DFT results

## CsNa2Cu2Cl6 (P-1)
r2SCAN+rVV10 results
μ$_{0M}$: 0.040 T
spin polarization P at the Fermi energy: -100 %

## BaBi$_2$F$_{12}$ (P$\bar{1}$)
HSE06 hybrid DFT results
calculated E$_{gap}$: 4.84 eV